{"compound": "CaCuAl", "space_group": "Imma", "method": "r2SCAN", "magnetic moment [μB/atom]": 0.00}
{"compound": "Na3SbO", "space_group": "P1", "method": "r2SCAN", "magnetic moment [μB/atom]": 0.00}
{"compound": "PdTi7Si16O46(O2)", "space_group": "P2", "method": "r2SCANh", "remark": "the magnetic order is undecided", "magnetic moment [μB/atom]": 0.03}
{"compound": "HgIn2GaSnP5", "space_group": "P21", "method": "r2SCAN+rVV10", "magnetic moment [μB/atom]": 0.00}
{"compound": "C4N5S3", "space_group": "P21/c", "method": "r2SCAN+rVV10", "magnetic moment [μB/atom]": 0.00}
{"compound": "GaAlTe3", "space_group": "Cm", "method": "HSE06", "magnetic moment [μB/atom]": 0.00}
{"compound": "Cu2ZnO4", "space_group": "Fd-3m", "method": "r2SCAN", "magnetic moment [μB/atom]": 0.57}
{"compound": "TaCoAl", "space_group": "Imma", "method": "r2SCAN", "remark": "the magnetic order is undecided", "magnetic moment [μB/atom]": 0.46}
{"compound": "Nb2PtC", "space_group": "P63/mmc", "method": "r2SCAN", "magnetic moment [μB/atom]": 0.00}
{"compound": "In3GaP4", "space_group": "I-42m", "method": "HSE06", "magnetic moment [μB/atom]": 0.00}
{"compound": "AlCrSbO6", "space_group": "P42nm", "method": "r2SCAN+U", "magnetic moment [μB/atom]": 0.00}
{"compound": "Al2HfO5", "space_group": "Cmcm", "method": "HSEsol", "magnetic moment [μB/atom]": 0.00}